## F2 P2 Pt1 Zr1 (Pm, No. 6)
PBE+D3(BJ) results
formation energy from the elements: -1.55 eV atom⁻¹

## Ge4 Sc1 Ta1 (F222, No. 22)
RPBE results
remark: doubtful: it includes the strain energy of another functional's geometry
formation energy from the elements: -0.26 eV atom⁻¹

## In1 S1 Sb1 Te2 (R3m, No. 160)
PBE+D3(BJ) results
formation energy from the elements: -0.28 eV atom⁻¹

## IrNiSi (P-62m)
r²SCAN results
formation energy from the elements: -0.53 eV atom⁻¹

## ordered TaAs0.25P0.75 (C2, No. 5)
PET-OMAD-S (machine-learned potential) results
formation energy from the elements: -0.91 eV atom⁻¹

## Ni3Bi4 (C2/m)
MACE-MPA-0 (machine-learned potential) results
formation energy from the elements: 0.01 eV atom⁻¹

## Nb1 Sc1 Si2 Te8 (Cm, No. 8)
PBEsol results
formation energy from the elements: -0.37 eV atom⁻¹

## Ge4 Nb1 Ti1 (F222, No. 22)
PET-OMat-S (machine-learned potential) results
formation energy from the elements: -0.39 eV atom⁻¹

## Heusler LiPd2Ge
r²SCAN results
formation energy from the elements: -0.60 eV atom⁻¹

## C1 Hf1 N1 Zr1 (Pmn2_1, No. 31)
MACE-MPA-0 (machine-learned potential) results
formation energy from the elements: -1.32 eV atom⁻¹

## Ba1 Cs1 I3 (Pnma, No. 62)
LDA results
remark: doubtful: it includes the strain energy of another functional's geometry
formation energy from the elements: -2.04 eV atom⁻¹

## C2 Hf2 N3 Nb2 Ti1 (Imm2, No. 44)
r2SCAN+rVV10 results
remark: doubtful: it includes the strain energy of another functional's geometry
formation energy from the elements: -1.40 eV atom⁻¹